DFT results

| compound | space group | case | theory | result |
|---|---|---|---|---|
| TaCu2Al | P4/mmm | - | SevenNet-l3i5 (machine-learned potential) | minimum optical phonon frequency ω_min at the Γ point (imaginary modes negative) 96.34 1/cm |
| Mg3STe2 | P-3m1 | (10-10) in-plane biaxial strain of -1% | DFT (r2SCAN) | minimum optical phonon frequency ω_min at the Γ point (imaginary modes negative) 68.34 1/cm |
| InAl3Sb4 | R3m | - | DFT-PBEsol | minimum optical phonon frequency ω_min at the Γ point (imaginary modes negative) 32.14 1/cm |
| PbRu2O6 | P-31m | - | DFT-PBEsol | minimum optical phonon frequency ω_min at the Γ point (imaginary modes negative) 58.59 1/cm |
| TaVCSi | P-3m1 | - | DFT-PBEsol | minimum optical phonon frequency ω_min at the Γ point (imaginary modes negative) 109.3 1/cm; phonon contribution to the basal-plane electrical resistivity at 300 K 22.01 μΩ-cm; e-ph resistivity at 300 K (I ∥ c) 31.68 μΩ-cm; λe-ph 0.507; electronic mean free path at T = 300 K 6.033 nm |
| MgHfRhGa | F-43m | - | DFT-PBEsol | minimum optical phonon frequency ω_min at the Γ point (imaginary modes negative) 103.3 1/cm |
| NaCdI3 | C2/m | - | r2SCAN+D3(BJ) | minimum optical phonon frequency ω_min at the Γ point (imaginary modes negative) 19.70 1/cm; mean electronic dielectric constant ε∞ 4.088; mean long-wavelength refractive index 2.022 |
| CsAuF5 | C2/m | - | HISS | minimum optical phonon frequency ω_min at the Γ point (imaginary modes negative) 46.62 1/cm |
| Mg2STe | P3m1 | -2% [0001] uniaxial strain | DFT-PBEsol | minimum optical phonon frequency ω_min at the Γ point (imaginary modes negative) 27.82 1/cm |
| MgCuGaSe3 | Cm | - | DFT (r2SCAN) | minimum optical phonon frequency ω_min at the Γ point (imaginary modes negative) 57.66 1/cm; directionally averaged lattice thermal conductivity κL at 300 K 5.818 W/(m·K); directionally averaged lattice thermal conductivity at 300 K without isotope scattering 5.907 W/(m·K) |
| In2AlP2Sb | P3m1 | - | DFT (r2SCAN) | minimum optical phonon frequency ω_min at the Γ point (imaginary modes negative) 40.63 1/cm |
| InAsS3 | C2/m | - | r2SCAN+D3(BJ) | minimum optical phonon frequency ω_min at the Γ point (imaginary modes negative) -128.0 1/cm |
| Al4P2AsSb | R3m | P = 4 GPa | DFT (r2SCAN) | minimum optical phonon frequency ω_min at the Γ point (imaginary modes negative) 51.03 1/cm; directionally averaged lattice thermal conductivity κL at 300 K 30.51 W/(m·K); lattice thermal conductivity perpendicular to the c axis at 300 K 38.58 W/(m·K); directionally averaged lattice thermal conductivity at 300 K without isotope scattering 30.75 W/(m·K) |
| HfSn3S6Se2 | R-3m | - | DFT (r2SCAN) | minimum optical phonon frequency ω_min at the Γ point (imaginary modes negative) 42.22 1/cm; directionally averaged lattice thermal conductivity κL at 300 K 3.401 W/(m·K); lattice thermal conductivity κL along c at 300 K 4.272 W/(m·K); directionally averaged lattice thermal conductivity at 300 K without isotope scattering 3.431 W/(m·K) |
| W5Ti3 | P-4m2 | - | DFT-PBEsol | minimum optical phonon frequency ω_min at the Γ point (imaginary modes negative) 82.80 1/cm; phonon contribution to the basal-plane electrical resistivity at 300 K 77.53 μΩ-cm; e-ph resistivity at 300 K (I ∥ c) 114.3 μΩ-cm; λe-ph 0.826; electronic mean free path at T = 300 K 1.782 nm |
| CuV2O6 | P-1 | uniaxial ε_[001] = +1%, ε⊥ = 0 | hybrid DFT (HSE06) | minimum optical phonon frequency ω_min at the Γ point (imaginary modes negative) 92.83 1/cm |
| Cu2AlBSe4 | I-4 | +1.5% uniaxial strain along [001] | HSEsol | minimum optical phonon frequency ω_min at the Γ point (imaginary modes negative) 70.72 1/cm |
| Li5CuO4 | C2/m | - | DFT (r2SCAN) | minimum optical phonon frequency ω_min at the Γ point (imaginary modes negative) 253.2 1/cm |
| β-Bi2Ti4O11 | - | (001) in-plane biaxial strain of +1% | hybrid DFT (HSE06) | minimum optical phonon frequency ω_min at the Γ point (imaginary modes negative) -69.96 1/cm |
| NaBrCl2 | R-3m | - | DFT-PBEsol | minimum optical phonon frequency ω_min at the Γ point (imaginary modes negative) -52.32 1/cm; mean electronic dielectric constant ε∞ 3.679; mean long-wavelength refractive index 1.918; linear birefringence (e-ray index minus o-ray index) 0.691 |
| TaNb3Se2 | P4mm | (001) in-plane biaxial strain of +3% | rVV10 | minimum optical phonon frequency ω_min at the Γ point (imaginary modes negative) 50.01 1/cm |
| AgAlS2 | P3m1 | +1% (10-10) biaxial strain, out-of-plane dimension fixed | PET-OMAD-S (machine-learned potential) | minimum optical phonon frequency ω_min at the Γ point (imaginary modes negative) 39.74 1/cm |
| CsAgH3 | I4/mmm | - | PET-OMat-S (machine-learned potential) | minimum optical phonon frequency ω_min at the Γ point (imaginary modes negative) 38.49 1/cm |
| Cs2K2Mg4Bi3Sb | I4mm | - | DFT-PBEsol | minimum optical phonon frequency ω_min at the Γ point (imaginary modes negative) 50.93 1/cm |
| Ti3Pt3GeSi2 | Imm2 | - | DFT (r2SCAN) | minimum optical phonon frequency ω_min at the Γ point (imaginary modes negative) 102.9 1/cm; directionally averaged lattice thermal conductivity κL at 300 K 22.70 W/(m·K); directionally averaged lattice thermal conductivity at 300 K without isotope scattering 23.23 W/(m·K) |
| Rb3KI4 | Cmmm | (001) in-plane biaxial strain of -1% | DFT (r2SCAN) | minimum optical phonon frequency ω_min at the Γ point (imaginary modes negative) 24.33 1/cm; mean electronic dielectric constant ε∞ 2.680; mean long-wavelength refractive index 1.637 |
| Li2CaMgBr4Cl2 | P1 | +2% [010] uniaxial strain | DFT (r2SCAN) | minimum optical phonon frequency ω_min at the Γ point (imaginary modes negative) 59.67 1/cm; mean electronic dielectric constant ε∞ 3.029; mean long-wavelength refractive index 1.740 |
| Na2Sn2O5 | C2/m | - | DFT-PBEsol | minimum optical phonon frequency ω_min at the Γ point (imaginary modes negative) -96.60 1/cm |
| YPt2Zn | I4/mmm | - | PET-OMAD-S (machine-learned potential) | minimum optical phonon frequency ω_min at the Γ point (imaginary modes negative) 83.20 1/cm |
| Ti4Si3GeSe4 | I-42m | - | DFT (r2SCAN) | minimum optical phonon frequency ω_min at the Γ point (imaginary modes negative) 120.8 1/cm |
| Ga2Al3O8 | C2/m | - | DFT (r2SCAN) | minimum optical phonon frequency ω_min at the Γ point (imaginary modes negative) 162.2 1/cm |
| Pt2P3N | P2_1 | -4.5% [010] uniaxial strain | MACE-MPA-0 (machine-learned potential) | minimum optical phonon frequency ω_min at the Γ point (imaginary modes negative) 90.96 1/cm |